Calculations on VMoN2 [P-3m1] with LDA yield an enthalpy of formation of -1.41 eV/atom.

With PET-MAD-S 1.6+D3(BJ) (machine-learned potential), we obtain for the indium aluminum arsenide In₂AlAs₃ [P3m1, #156] a volume of 26.1 Å³ per atom.

Calculations on orthorhombic perovskite RbNbO₃ (under uniaxial strain of -1.2% in the [001] direction) with PBEsol (remark: without LO-TO splitting) yield a highest optical phonon frequency at Γ of 574 1/cm.

With r2SCAN, we obtain for the mercury zinc sulfide HgZn₃S₄ [Pm, #6] (biaxial ε∥ = +2%, (010) plane) an elastic strain energy of 6.599 meV per atom and a mean biaxial stress (tension positive) of 2.502 GPa.